First-principles data

Sr$_2$Pd(100) surface in I4/mcm, 14.9 Å film by HISS => work function 2.36 eV
AgSn$_2$Bi in P2$_1$/m by GGA-PBEsol => shortest distance between two atoms 2.926 Å
Hf4AlP in P4/mcc, Ti substituting for Hf, 1 in 16 by TM => substitution energy 0.21 eV
BaZnCl$_4$ in Pbcn, Cl$_{\mathrm{i}}^{0}$, 24-atom cell, from the pure elements by SOGGA (remark: doubtful: it includes the strain energy of another functional's geometry) => formation energy 0.80 eV
stannite-type Cu$_2$HgSiTe$_4$(100) surface, 6.1 Å film by GGA-PBEsol => surface energy 0.50 J/m2
CaPd6As4 in P-6m2 by r²SCAN => lattice constant a 7.396 Å, lattice constant c 3.925 Å
FeRhPd in P4/nmm by HSE (remark: doubtful: it includes the strain energy of another functional's geometry) => formation energy -0.26 eV/atom
RaI$_4$ in P-1 by MS2 (remark: doubtful: it includes the strain energy of another functional's geometry) => formation energy -1.26 eV/atom
Ca2CoMoO6 in I4/m by r²SCAN => formation energy -2.52 eV/atom
CoPd$_2$Ni$_5$(001) surface in Immm, 22.5 Å film by GGA-PBEsol => surface energy 2.40 J/m2
LaSi$_2$TaO$_8$ in I-4, Si$_{\mathrm{i}}^{0}$, 24-atom cell by LMBJ => calculated widest gap near the Fermi level 1.807 eV, calculated gap between filled and empty levels 1.315 eV
Ti$_6$Ge$_2$Si in P31m, Sb$_{\mathrm{Si}}$, 1 in 6 by DFT-LDA => density of states within about 0.4 eV of the Fermi level 0.747 states/eV per atom
titanium orthosilicate in P6$_3$mc by r²SCAN => calculated smallest direct gap 4.559 eV
Ba$_2$CrO$_3$F(100) surface in P4/nmm, 5.9 Å film by r2SCAN+rVV10 => net magnetic moment 0.43 μB/atom
Al4SbP3 in P-43m by GW (G0W0@r2SCAN) => calculated band gap 1.46 eV
FePd$_2$Zn, film with its surfaces parallel to the (110) planes, about 8 Å thick by HSE => work function 4.43 eV
Si$_2$CGe(100) surface in C2, 17.2 Å film by HSE (remark: doubtful: it includes the strain energy of another functional's geometry) => surface energy 1.15 J/m2
HfW$_3$N$_2$ in P4mm, C$_{\mathrm{N}}$ (next to 4 Hf and 2 W), 1 in 8 by vdW-DF => density of states within about 0.4 eV of the Fermi level 0.350 states/eV per atom
TaIr$_2$(010) surface in Cmmm, 6.0 Å film by r²SCAN => density of states within about 0.2 eV of the Fermi level 0.987 states/eV per atom
Ag2GeS2Te in Imm2, (100) surface, 4.1 Å film by SevenNet-0 (machine-learned potential) => surface energy 0.16 J/m2
SrYCuS$_3$(010) surface in P2$_1$/m, 3.9 Å film by GGA-PBEsol => ionization energy 4.87 eV
ZnVO3 in Cmcm by r²SCAN => net magnetic moment 0.20 μB/atom
Ba$_3$Hg$_{10}$In in C2/m, In$_{\mathrm{Hg}}^{0}$ (11-fold site), 28-atom cell, from the pure elements by r2SCAN+SOC (remark: doubtful: it includes the strain energy of another functional's geometry) => formation energy -0.03 eV
Nb$_3$Mo$_{13}$ in Pm-3m, Re$_{\mathrm{Mo}}$ (site 3 of 4), 1 in 26 by HSE => substitution energy -0.23 eV